Computed values

With r2SCAN, we obtain for Ti<sub>2</sub>S [Pnma, no. 62] (remark: metallic, and in good metals electrons carry most of the heat) a K/G of 1.80, a longitudinal sound velocity of 7.05 km/s, a transverse wave speed c<sub>T</sub> of 3.98 km/s, a mean sound velocity v<sub>m</sub> of 4.43 km/s, a Debye temperature of 543 K and a theoretical minimum κ<sub>L</sub> of 1.4 W m-1 K-1.
With r2SCAN, we obtain for Sr<sub>3</sub>Ga<sub>4</sub>Ge<sub>2</sub> [C2/m, no. 12] (remark: metallic, and in good metals electrons carry most of the heat) a K/G of 1.20, a longitudinal sound velocity of 4.60 km/s, a transverse wave speed c<sub>T</sub> of 2.89 km/s, a mean sound velocity v<sub>m</sub> of 3.18 km/s, a Debye temperature of 324 K and a theoretical minimum κ<sub>L</sub> of 0.67 W m-1 K-1.
With r2SCAN, we obtain for RhCu<sub>3</sub>Al<sub>4</sub> [P4/mmm, no. 123] (remark: metallic, and in good metals electrons carry most of the heat) a K/G of 2.63, a longitudinal sound velocity of 5.97 km/s, a transverse wave speed c<sub>T</sub> of 3.00 km/s, a mean sound velocity v<sub>m</sub> of 3.36 km/s, a Debye temperature of 425 K and a theoretical minimum κ<sub>L</sub> of 1.2 W m-1 K-1.
Calculations on V6Mo5Fe [Immm] with r2SCAN (remark: metallic, and in good metals electrons carry most of the heat) yield a K/G of 2.63, a longitudinal sound velocity of 6.24 km/s, a transverse wave speed c<sub>T</sub> of 3.14 km/s, a mean sound velocity v<sub>m</sub> of 3.52 km/s, a Debye temperature of 435 K and a theoretical minimum κ<sub>L</sub> of 1.2 W m-1 K-1.
Calculations on NiIrF<sub>6</sub> [P-31c, no. 163] with r²SCAN+U yield a K/G of 1.89, a longitudinal sound velocity of 4.06 km/s, a transverse wave speed c<sub>T</sub> of 2.26 km/s, a mean sound velocity v<sub>m</sub> of 2.51 km/s, a Debye temperature of 328 K and a theoretical minimum κ<sub>L</sub> of 0.92 W m-1 K-1.
Calculations on Ag<sub>3</sub>TaF<sub>8</sub> [C2/c, no. 15] with r2SCAN yield a K/G of 9.16, a longitudinal sound velocity of 3.12 km/s, a transverse wave speed c<sub>T</sub> of 0.96 km/s, a mean sound velocity v<sub>m</sub> of 1.10 km/s, a Debye temperature of 136 K and a theoretical minimum κ<sub>L</sub> of 0.49 W m-1 K-1.
Calculations on Au<sub>6</sub>In<sub>2</sub>Si [R-3m, no. 166] with r2SCAN (remark: metallic, and in good metals electrons carry most of the heat) yield a K/G of 4.80, a longitudinal sound velocity of 3.20 km/s, a transverse wave speed c<sub>T</sub> of 1.29 km/s, a mean sound velocity v<sub>m</sub> of 1.46 km/s, a Debye temperature of 162 K and a theoretical minimum κ<sub>L</sub> of 0.45 W m-1 K-1.
With r²SCAN+U, we obtain for TiNbO4 [P21/c] a K/G of 2.18, a longitudinal sound velocity of 8.31 km/s, a transverse wave speed c<sub>T</sub> of 4.44 km/s, a mean sound velocity v<sub>m</sub> of 4.96 km/s, a Debye temperature of 656 K and a theoretical minimum κ<sub>L</sub> of 1.9 W m-1 K-1.
With r²SCAN+rVV10, we obtain for YBiTe [I4/mmm, no. 139] (remark: metallic, and in good metals electrons carry most of the heat) a K/G of 1.83, a longitudinal sound velocity of 3.69 km/s, a transverse wave speed c<sub>T</sub> of 2.08 km/s, a mean sound velocity v<sub>m</sub> of 2.31 km/s, a Debye temperature of 222 K and a theoretical minimum κ<sub>L</sub> of 0.46 W m-1 K-1.
With r²SCAN+rVV10, we obtain for Cs3AuS2 [R-3c] a K/G of 3.57, a longitudinal sound velocity of 2.40 km/s, a transverse wave speed c<sub>T</sub> of 1.08 km/s, a mean sound velocity v<sub>m</sub> of 1.22 km/s, a Debye temperature of 107 K and a theoretical minimum κ<sub>L</sub> of 0.22 W m-1 K-1.
Calculations on YRuAl<sub>11</sub> [C2/m, no. 12] with r2SCAN (remark: metallic, and in good metals electrons carry most of the heat) yield a K/G of 1.99, a longitudinal sound velocity of 6.77 km/s, a transverse wave speed c<sub>T</sub> of 3.71 km/s, a mean sound velocity v<sub>m</sub> of 4.14 km/s, a Debye temperature of 484 K and a theoretical minimum κ<sub>L</sub> of 1.2 W m-1 K-1.
With r2SCAN, we obtain for Y<sub>4</sub>SbS<sub>2</sub> [Cmcm, no. 63] (remark: metallic, and in good metals electrons carry most of the heat) a K/G of 1.96, a longitudinal sound velocity of 5.14 km/s, a transverse wave speed c<sub>T</sub> of 2.83 km/s, a mean sound velocity v<sub>m</sub> of 3.16 km/s, a Debye temperature of 322 K and a theoretical minimum κ<sub>L</sub> of 0.71 W m-1 K-1.